Q: What does optB86b-vdW on r2SCAN geometries give for Ga in solid solution in RuTi (No. 221) (rich limits from the elemental reference phases or the onset of spontaneous vacancy formation, neglecting secondary compound phases) (remark: the same calculation in r2SCAN missed its lab check; this route is in doubt)?
A: The activation energy for Ru-vacancy-mediated diffusion at equilibrium under Ru-rich conditions, referenced to the most stable site is 8.93 eV, the Q (V_Ti mechanism, equilibrium, Ru-rich, from the most stable site) is 4.72 eV, the Q (V_Ru mechanism, equilibrium, Ti-rich, from the most stable site) is 5.08 eV and the activation energy for Ti-vacancy-mediated diffusion at equilibrium under Ti-rich conditions, referenced to the most stable site is 6.99 eV.

Q: What does r2SCAN give for In on Ni's site in amorphous Ni50Zr50 (mean over sites) (remark: this method missed its lab check; a learned potential made the glass; only 1 site gave a value; sites were chosen for an easy hop of the host's atom)?
A: The relative activation energy for vacancy hopping vs Ni (barrier difference less binding) is -0.49 eV.

Q: What does PBEsol on r2SCAN geometries give for diffusion of interstitial tin in MoSi2 (No. 139) (remark: not checked against measurements)?
A: The migration barrier within the (001) plane is 2.66 eV.

Q: What does BEEF-vdW on rev-vdW-DF2 geometries give for an ordered monolayer of the carboxylic acid C12H22O2 (R-COOH → RCOO* + ½ H2, R = undec-10-enyl) on clean Ru(0001) (surface density 3.97 molecules per nm², 1 in each cell) (remark: this kind of calculation missed its lab check; such changes were mostly too negative)?
A: The work function change upon coating is -1.22 eV.